We ran DFT-r2SCAN on Sr3V2O8 in R-3m (+2% biaxial strain in the (10-10) plane) (remark: doubtful) and found that its CBM effective mass is 2.20 m_0. We ran DFT-PBEsol on Y2HfCu6 in P6/mmm, No. 191 and found that its D(E) averaged from about 0.2 eV below to about 0.2 eV above E_F is 0.685 states/eV per atom, its isotropic shear modulus μ (Hill approximation) is 27.17 GPa, its VRH-averaged elastic modulus E is 74.88 GPa, its C11 is 169.4 GPa, its C12 is 119.9 GPa and its C13 is 73.71 GPa. We ran DFT-r2SCAN on SrNi2Sb2 in I4/mmm, No. 139 and found that its D(E) averaged from about 0.2 eV below to about 0.2 eV above E_F is 0.478 states/eV per atom. When TaWIrNi5 in Amm2 is calculated with r2SCAN+rVV10, the formation energy per atom is -0.24 eV per atom. When Cd5S2Te3 in R-3m, No. 166 is calculated with PET-OMAD-S (machine-learned potential), the C44 is 31.50 GPa, the ν (Hill average) is 0.329, the polycrystalline longitudinal elastic wave velocity v_l is 3.663 km/s, the shear sound speed (polycrystalline) is 1.850 km/s and the Debye temperature from elastic constants is 214.1 K. We ran AM05 on BeCu3Te4 in P-43m, No. 215 and found that its computed electronic band gap is 0.00 eV. When Ti3Sn in Pm-3m, No. 221 ([110], [001] shear strain component = +1.12%) is calculated with DFT-PBEsol (remark: doubtful), the average Fermi velocity is 1.913 10⁵ m/s. When MgZn2S3 in C222_1, No. 20 is calculated with HSE06@PBE, the computed electronic band gap is 3.71 eV.